Simulation summary

When glassy zirconium hafnium barium oxynitride (Zr0.54Hf0.38Ba0.08O1.28N0.427) is calculated with r²SCAN with HSE06's shift (remark: a learned potential made the glass), the calculated optical band gap E_g from the Tauc plot is 3.51 eV and the n at 633 nm is 2.321.

When glassy Si0.69Zn0.31O1.69 is calculated with r²SCAN with HSE06's shift (remark: a learned potential made the glass), the calculated optical band gap E_g from the Tauc plot is 4.67 eV and the n at 633 nm is 1.568.

We ran r²SCAN with HSE06's shift on amorphous Hf35Lu34Zr31 oxide (remark: a learned potential made the glass) and found that its calculated optical band gap E_g from the Tauc plot is 5.22 eV and its n at 633 nm is 2.092.

We ran r²SCAN with HSE06's shift on amorphous Si55Al33B12 oxide (remark: a learned potential made the glass) and found that its calculated optical band gap E_g from the Tauc plot is 6.70 eV and its n at 633 nm is 1.524.

We ran r²SCAN with HSE06's shift on glassy Zr0.48Al0.31Hf0.21O1.85 (remark: a learned potential made the glass) and found that its calculated optical band gap E_g from the Tauc plot is 5.37 eV and its n at 633 nm is 2.027.

We ran r²SCAN with HSE06's shift on glassy Hf0.88Al0.07Si0.05Ox (remark: a learned potential made the glass) and found that its calculated optical band gap E_g from the Tauc plot is 5.63 eV and its n at 633 nm is 2.033.

We ran r²SCAN with HSE06's shift on glassy silicon magnesium barium oxynitride (Si0.71Mg0.24Ba0.05O0.437N0.849) (remark: a learned potential made the glass) and found that its calculated optical band gap E_g from the Tauc plot is 4.69 eV and its n at 633 nm is 1.875.

When glassy silicon zirconium oxynitride (Si0.93Zr0.07O0.364N1.091) is calculated with r²SCAN with HSE06's shift (remark: a learned potential made the glass), the calculated optical band gap E_g from the Tauc plot is 3.72 eV and the n at 633 nm is 1.989.

We ran r²SCAN with HSE06's shift on amorphous 51.5Nb2O5-48.5SiO2 (mol%) (remark: a learned potential made the glass) and found that its calculated optical band gap E_g from the Tauc plot is 4.38 eV and its n at 633 nm is 1.935.

We ran r²SCAN with HSE06's shift on glassy Ge0.45S0.33Te0.22 (remark: a learned potential made the glass; this method failed a lab check: Tauc gap, between like materials) and found that its calculated optical band gap E_g from the Tauc plot is 0.788 eV.

When amorphous Sn52Hf20Ga14W14 oxide is calculated with r²SCAN with HSE06's shift (remark: a learned potential made the glass), the calculated optical band gap E_g from the Tauc plot is 3.75 eV and the n at 633 nm is 2.017.

When glassy Hf0.73Nb0.18Al0.09O2.04 is calculated with r²SCAN with HSE06's shift (remark: a learned potential made the glass), the calculated optical band gap E_g from the Tauc plot is 4.32 eV and the n at 633 nm is 2.120.

When glassy Te0.74Ge0.26 is calculated with r²SCAN with HSE06's shift (remark: a learned potential made the glass; this method failed a lab check: Tauc gap, between like materials), the calculated optical band gap E_g from the Tauc plot is 0.604 eV.

When amorphous Nb17Te83 oxide is calculated with r²SCAN with HSE06's shift (remark: a learned potential made the glass), the calculated optical band gap E_g from the Tauc plot is 3.48 eV and the n at 633 nm is 2.205.

We ran r²SCAN with HSE06's shift on amorphous Ta68Hf24Si8 oxide (remark: a learned potential made the glass) and found that its calculated optical band gap E_g from the Tauc plot is 4.92 eV and its n at 633 nm is 2.019.

When glassy In0.49Sn0.4W0.11O1.86 is calculated with r²SCAN with HSE06's shift (remark: a learned potential made the glass), the calculated optical band gap E_g from the Tauc plot is 2.82 eV and the n at 633 nm is 2.102.

When glassy ZrSiOx (Zr:Si = 93:7) is calculated with r²SCAN with HSE06's shift (remark: a learned potential made the glass), the calculated optical band gap E_g from the Tauc plot is 5.16 eV and the n at 633 nm is 2.161.

We ran r²SCAN with HSE06's shift on glassy Sn0.45In0.19Si0.18W0.18O2.08 (remark: a learned potential made the glass) and found that its calculated optical band gap E_g from the Tauc plot is 3.77 eV and its n at 633 nm is 1.953.

When glassy Al0.71Si0.15B0.14O1.58 is calculated with r²SCAN with HSE06's shift (remark: a learned potential made the glass), the calculated optical band gap E_g from the Tauc plot is 6.12 eV and the n at 633 nm is 1.616.

We ran r²SCAN with HSE06's shift on glassy Al0.65Sr0.35O1.33 (remark: a learned potential made the glass) and found that its calculated optical band gap E_g from the Tauc plot is 5.21 eV and its n at 633 nm is 1.683.

When glassy Zr0.63Hf0.2La0.17O1.92 is calculated with r²SCAN with HSE06's shift (remark: a learned potential made the glass), the calculated optical band gap E_g from the Tauc plot is 5.09 eV and the n at 633 nm is 2.146.

When glassy Te0.61Ge0.26In0.13 is calculated with r²SCAN with HSE06's shift (remark: a learned potential made the glass; this method failed a lab check: Tauc gap, between like materials), the calculated optical band gap E_g from the Tauc plot is 0.590 eV.

We ran r²SCAN with HSE06's shift on amorphous Ge81Si19 oxide (remark: a learned potential made the glass) and found that its calculated optical band gap E_g from the Tauc plot is 5.16 eV and its n at 633 nm is 1.604.

We ran r²SCAN with HSE06's shift on glassy Zr0.56Y0.44O1.78 (remark: a learned potential made the glass) and found that its calculated optical band gap E_g from the Tauc plot is 5.12 eV and its n at 633 nm is 2.107.